Simulation summary

Within PBEsol with a finer k-mesh on r2SCAN+rVV10 geometries, a shorted capacitor of polar (Pca21) Hf0.5Zr0.5O2 (111) between Ir(111) electrodes (6 cation planes thick, ordered alloy, fcc Ir strained to fit the film, abrupt single-domain model, polarization counted from cubic fluorite, with 1/2 O removed and 1/2 F added for each outermost cation at its top interface, at the top electrode) (remark: the same calculation in r2SCAN+rVV10 missed its lab check; includes any change in the interface's bonding) is found to have a change in the interfacial barrier EC − EF on ferroelectric switching (P away from minus toward the electrode) of -0.22 eV.
The carbon–zirconium complex (C_Si–Zr_Si) in α-quartz silica (charge -1, spin 1/2, about C1 symmetry, nucleus: O with 1 C at 1.37 Å and 1 Si at 1.62 Å, 1.37 Å from the atom with the most spin) was studied in HSE06 (remark: a lower, rearranged state exists), where its oxygen-17 hyperfine interaction tensor eigenvalue closest to zero equals 9.73 MHz, its ¹⁷O HFC principal value Aii (second largest in magnitude) equals 10.4 MHz, its ¹⁷O A-tensor eigenvalue of largest magnitude equals -35.6 MHz and its core correction A1c to the ¹⁷O Fermi-contact hyperfine coupling equals 10.8 MHz.